Computed values

## gaseous Si(SiH3)Cl3
PBE0-D3(BJ) results
dipole moment: 1.59 D
HOMO energy: -8.59 eV
computed HOMO-LUMO gap: 7.97 eV
zero-point energy: 80.2 kJ/mol
standard entropy at 298 K: 373 J/(mol K)
harmonic wavenumber of the strongest infrared band: 594 cm-1

## gas-phase reaction In(CH2tBu)Cl2 → InCl2 + CH2tBu
a collision-limit estimate on CCSD(T)//PBE0-D3(BJ) results
remark: not checked against measurements
log10 of an upper bound on the high-pressure rate constant in s⁻¹ (200 °C): -8.9
log10 of an upper bound on the high-pressure rate constant in s⁻¹ (300 °C): -3.8
log10 of an upper bound on the high-pressure rate constant in s⁻¹ (400 °C): -0.2

## amorphous indium gallium oxide (1:1 In:Ga) with one O replaced by N, at an O site originally bonded to Ga at 1.84 Å, Ga at 1.86 Å, In at 2.08 Å, Fermi level at the conduction band minimum, against ½N2 and ½O2
HSE results
remark: a learned potential made the glass; not checked against measurements, and a related check on crystals missed; one site in one model
formation energy (charge +1): 5.02 eV
formation energy (charge -1): 4.16 eV

## gaseous dimethylamine (HNMe2), C atom (bonded to 3 H and N; one of 2 alike), isolated molecule
r²SCAN ΔSCF on r²SCAN+rVV10 geometries results
core-level C 1s binding energy (from the vacuum level, calibrated to one measured line): 291.40 eV
core-level C 1s binding-energy shift (relative to C bonded to 4 H in gaseous CH4): 0.56 eV
initial-state part of the C 1s shift (relative to C bonded to 4 H in gaseous CH4): 0.93 eV
final-state (screening) part of the C 1s shift (relative to C bonded to 4 H in gaseous CH4): -0.37 eV

## ferroelectric lithium metatantalate (R3c), W on the Li site, with the pure elements as reservoirs
rev-vdW-DF2 with HSE06 band edges results
remark: an unsure finite-size correction; not checked against measurements
formation energy with Fermi level in mid gap: 0.23 eV
most stable charge with Fermi level in mid gap: 5 e

## cobalt monosilicide (P213), C in an interstitial position, another low site, C next to 3 Co and 3 Si, 1.77 Å from the nearest ideal Si site
r²SCAN results
remark: rough, from a coarse k-mesh
relaxation volume: 8.8 Å³

## Pca21-HfO2 (bulk), stress-free
PBEsol on r²SCAN+rVV10 geometries results
remark: not checked against measurements
optical permittivity normal to (111): 5.09

## scandium trialuminide (Pm-3m), Pd substituting for Sc at the (111) superlattice intrinsic stacking fault (SISF), with a shift of 1/3[-1-12]
r²SCAN results
remark: not checked against measurements; the reference site may not be converged; a lower structure may be missing
segregation energy (on the site nearest the fault plane, negative if bound): -0.385 eV
change in the fault energy per 1% of sites (estimated for a dilute random solution): -7.9 mJ/m²

## wurtzite-type AlN with scandium substituted on 41.7% of the cation sites, (0001) film at -2% biaxial strain, one quasi-random Al28Sc20N48 cell
GGA-PBEsol results
remark: not checked against measurements
static permittivity perpendicular to c (at fixed strain): 10.18
static permittivity along c (at fixed strain): 13.27

## the aqueous cleavage of the Si-O bond of SiF3-OAs(OH)2 (a cluster model of arsenic-doped oxide) by water, 3 further explicit waters, in pure water, associative path
ωB97M-V/SMD//B3LYP-D4 results
remark: this method missed its lab check
gas-phase electronic part of the Gibbs energy barrier at 25 °C: -44.6 kJ/mol
continuum solvation part of the Gibbs energy barrier at 25 °C: 13.2 kJ/mol
zero-point part of the Gibbs energy barrier at 25 °C: 9.8 kJ/mol
thermal enthalpy part of the Gibbs energy barrier at 25 °C: -2.6 kJ/mol
entropic (-TΔS) part of the Gibbs energy barrier at 25 °C: 50.2 kJ/mol

## adsorbate-free α-Al2O3(0001), ordered monolayer of the sulfonic acid C8H18O3S (R-SO3H → RSO3* + H*, R = octyl, H* on a surface anion), 3.41 molecules per nm², 2 per cell
r²SCAN+rVV10 on rev-vdW-DF2 geometries results
remark: not checked against measurements
reaction energy per molecule (from the uncoated surface and the gas, negative if favourable): -3.59 eV

## gaseous SeHMe, name: hydrido(methyl)selenium
r²SCAN-D4//ωB97X-D3(BJ) results
remark: this method's mean absolute error is over its lab check's limit
vertical ionization energy: 8.88 eV

## 4H-SiC (P63mc), P on Si's site next to interstitial C, 4H polytype, charge +1, spin 1, on the hexagonal site of Si, about Cs symmetry, nucleus: Si with 4 C at 1.79 to 1.88 Å, 1.79 Å from the atom with the most spin, mean of 2 alike
HSE results
remark: the isotropic part lacks core polarization
isotropic ²⁹Si hyperfine coupling a: -31.5 MHz
axial ²⁹Si hyperfine coupling b (A∥ = a + 2b): -4.36 MHz

## Ir(111), with a quarter layer of O in fcc hollows (2×2), O atom (bonded to Ru, and to Ir of the surface; one of 3 alike) of intact adsorbed RuO4, coverage 0.98 per nm²
r²SCAN ΔSCF on r²SCAN+rVV10 geometries results
remark: not checked against measurements; a bond of the surface opens
core-level O 1s binding-energy shift (relative to O bonded to Ru in gaseous RuO4, after adding the adsorbate-free surface's work function): -4.01 eV
initial-state part of the O 1s shift (relative to O bonded to Ru in gaseous RuO4, after adding the adsorbate-free surface's work function): -0.51 eV
final-state (screening) part of the O 1s shift (relative to O bonded to Ru in gaseous RuO4, after adding the adsorbate-free surface's work function): -3.50 eV

## tetragonal BaTiO3 (P4mm), interstitial Ta
r²SCAN results
remark: the perfect host is probably unstable at 0 K; the guest may have taken a host atom's site; this charge state isn't settled
Bader charge of the Ta atom (defect charge +5): 2.93 e
Bader charge of the Ta atom (defect charge +4): 2.97 e

## amorphous phase of In-Ga-Zn-O with 5:1:3 cation stoichiometry, O atom (of a hydroxyl; neighbours In at 2.13 Å (which has 6 O), In at 2.15 Å (4 O), In at 2.31 Å (5 O); H at 0.992 Å; 0.99 Å from the defect) at interstitial H (charge -1; as a hydroxyl; nearest metals Ga at 2.4 Å, In at 2.4 Å, In at 2.7 Å, Ga at 2.9 Å and In at 2.9 Å)
LAK ΔSCF on r²SCAN geometries results
remark: a learned potential made the glass; the structure isn't a minimum in HSE06; metals trap two of the electrons, and in HSE06 such forms are almost never as stable as charge +1; includes a lasting rearrangement of the glass; without the cell's charged background, about 0.2 eV higher per unit of positive charge
core-level O 1s binding-energy shift (relative to its element's mean in the defect-free film): 1.73 eV

## amorphous InGaZnO4 with a low mass density of 5.24 g cm⁻³, In atom (bonded to 4 O; 3.07 Å from the defect) at an O vacancy holding one H (charge +1; as H on metal; the missing O was bonded to 2 In, 1 Ga and 1 Zn; nearest metals Ga at 1.8 Å, Zn at 2.0 Å, In at 2.5 Å, In at 3.1 Å and In at 3.7 Å)
r²SCAN results
remark: not checked against measurements; a learned potential made the glass; without the cell's charged background, about 0.2 eV higher per unit of positive charge; with the core hole its sign may differ
initial-state In 1s binding-energy shift (relative to its element's mean in the defect-free film): 0.28 eV
initial-state In 1s binding-energy shift (relative to the same atom without the defect): -0.06 eV

## the gas-phase reaction GaMe2(NEt2) → GaHMe2 + EtN=CHMe
transition-state theory on CCSD(T)//PBE0-D3(BJ) results
remark: not checked against measurements
log10 of the high-pressure rate constant in s⁻¹ (200 °C): -3.9
log10 of the high-pressure rate constant in s⁻¹ (300 °C): -0.9
log10 of the high-pressure rate constant in s⁻¹ (400 °C): 1.3

## an isolated pair of neutral Ag and Tl atoms, lowest electronic state found, relative to the separate atoms
scalar-relativistic LDA results
remark: not checked against measurements
interaction energy (0.9 Å apart): 496.0 eV
interaction energy (1 Å apart): 316.5 eV
interaction energy (1.1 Å apart): 204.4 eV

## a shorted capacitor of tetragonal (P4mm) KNbO3 (001) between Pt(001) electrodes, 17 cation planes thick, ending in NbO2, fcc Pt strained to fit the film, abrupt single-domain model
TASK on r²SCAN+rVV10 geometries results
remark: the same calculation in r2SCAN+rVV10 missed its lab check; sensitive to the k-mesh; carriers spilled into the film in r2SCAN+rVV10, so barriers and fields reflect a pinned band edge, not the interface; includes any change in the interface's bonding
change in the electron barrier on polarization switching (pointing away from the electrode minus toward it): 0.61 eV

## amorphous phase of In-Ga-Zn-O with 2:1:2 cation stoichiometry, In atom (bonded to 5 O; 3.89 Å from the defect) at an O vacancy holding one H (charge +1; as H on metal; the missing O was bonded to 3 In and 1 Ga; nearest metals Ga at 1.9 Å, In at 2.2 Å, In at 2.4 Å, In at 2.5 Å and Ga at 3.4 Å)
LAK on r²SCAN geometries results
remark: such values missed their lab check, which had only other elements; a learned potential made the glass
quadrupole coupling C_Q of ¹¹⁵In: 265 MHz

## TiF4(ads) + AlH2(ads) → AlH2F(ads) + TiF3(ads) on Al-terminated γ-TiAl(110)
harmonic transition-state theory on optB88-vdW//rev-vdW-DF2 results
remark: the same calculation in rev-vdW-DF2 missed its lab check on barriers
log10 of the forward rate constant in s⁻¹ (200 °C, per site at unit coverages): 6.2
log10 of the forward rate constant in s⁻¹ (300 °C, per site at unit coverages): 7.4
log10 of the forward rate constant in s⁻¹ (400 °C, per site at unit coverages): 8.2

## cyclo[C(CHCH3)CHCHCHCHCH]* → cyclo[C(CHCH2)CHCHCHCHCH]* + H* on Ru(10-11)
optB88-vdW//rev-vdW-DF2 results
remark: the same calculation in rev-vdW-DF2 missed its lab check
activation barrier from the adsorbed reactant: 0.51 eV

## the gas-phase dissociation BFI2 → BI2 + F
B2GP-PLYP-D3(BJ)//ωB97X-D3(BJ) results
remark: not checked against measurements
bond dissociation energy at 0 K: 6.83 eV

## SiO2 on the polar planes of SiC (4H polytype), C atom (bonded to 1 C at 1.48 Å and 4 Si at 1.70 to 2.06 Å; 2.4 Å from the defect's centre; 4.0 Å into the 4H-SiC from the interface at the C face (000-1) of 4H-SiC) at interstitial C (charge -2; 5.9 Å into the 4H-SiC from the interface at the C face (000-1) of 4H-SiC) in a stack
HSE06 ΔSCF results
remark: atoms' shifts narrowly missed their lab check; one small model of the interface; includes a wider rearrangement of the stack; atoms move off their sites
core-level C 1s binding-energy shift (relative to the mean line inside the 4H-SiC without the defect): -2.49 eV

## Si3N4/Si(001) stack, mean line of the regular Si atoms inside the amorphous Si3N4 in a stack
PBEsol ΔSCF on HSE06 geometries results
remark: one small model of the interface; includes this model's interface dipole
core-level Si 2p binding energy (from the valence band maximum of Si, calibrated to one measured line): 101.98 eV

## α-cristobalite SiO2(101) with 4.9 single silanols per nm², reaction O-AlMe2* + H2O → O-AlMe(OH)* + CH4 (co-reactant's ligand exchange; following O-H* + AlMe3 → O-AlMe2* + CH4; the grafted Al is bonded to one O and one OH of the surface), 1.63 nm² cell
transition-state theory on ωB97M-V//r²SCAN+rVV10 with a CCSD(T) cluster correction results
remark: r2SCAN+rVV10 missed its lab check on barriers
log10 of the rate of crossing the barrier in s⁻¹ (from the gas at 1 Torr, per free site, 200 °C): 1.2
log10 of the rate of crossing the barrier in s⁻¹ (from the gas at 1 Torr, per free site, 300 °C): 1.3
log10 of the rate of crossing the barrier in s⁻¹ (from the gas at 1 Torr, per free site, 400 °C): 1.4
log10 of the rate constant of crossing the barrier in s⁻¹ (from the adsorbed state, 100 °C): -0.3
log10 of the rate constant of crossing the barrier in s⁻¹ (from the adsorbed state, 200 °C): 2.2
log10 of the rate constant of crossing the barrier in s⁻¹ (from the adsorbed state, 300 °C): 3.8

## short-circuited TaC(111)/HfO2(001)/TaC(111) capacitor with a polar Pca2_1 film and Ta-terminated electrodes, 8 cation planes thick, rock-salt TaC strained to fit the film, abrupt single-domain model, polarization counted from cubic fluorite
PBEsol on r²SCAN+rVV10 geometries results
remark: the same calculation in HSE06 missed its lab check
electron barrier (interface that the polarization points away from): 1.17 eV
electron barrier (interface that the polarization points toward): 1.74 eV
hole barrier (interface that the polarization points away from): 3.25 eV
hole barrier (interface that the polarization points toward): 2.69 eV

## gas-phase reaction Al(CH3CH(CH2)CH3)2(dmap) → AlH(CH3CH(CH2)CH3)(dmap) + CH3C(CH2)CH3, dmap: 1-dimethylamino-2-propoxide
PBE0-D3(BJ) results
remark: the same calculation in ωB97M-V missed its lab check on main-group barriers
activation enthalpy at 298 K (one step): 165.8 kJ/mol
activation entropy at 298 K and 1 bar (one step): -10 J/(mol K)

## amorphous In-Ga-Zn oxide (In:Ga:Zn = 3:1:1), O atom (bonded to 2 In and 1 Zn; 2.57 Å from the defect) at interstitial H (charge -1; as H on metal; nearest metals In at 1.8 Å, Zn at 1.9 Å, Ga at 2.7 Å, In at 2.9 Å and In at 3.3 Å)
r²SCAN results
remark: such values missed their lab check; a learned potential made the glass; usually not the lowest form at this charge
quadrupole coupling C_Q of ¹⁷O: 5.24 MHz
field-gradient asymmetry η: 0.59

## the gas-phase reaction Al(N(CH3)2)2Cl → Al(N(CH3)2)2 + Cl
a collision-limit estimate on CCSD(T)//PBE0-D3(BJ) with Lindemann falloff results
remark: not checked against measurements
log10 of an upper bound on the rate constant in s⁻¹ (300 °C, in 100 Pa of N2): -28.9

## gas-phase reaction Si(SiMe3)(NMe2)3 → Si(NMe2)3 + SiMe3
a collision-limit estimate on r²SCAN-D4//PBE0-D3(BJ) results
remark: not checked against measurements
log10 of an upper bound on the high-pressure rate constant in s⁻¹ (200 °C): -12.5
log10 of an upper bound on the high-pressure rate constant in s⁻¹ (300 °C): -6.8
log10 of an upper bound on the high-pressure rate constant in s⁻¹ (400 °C): -2.8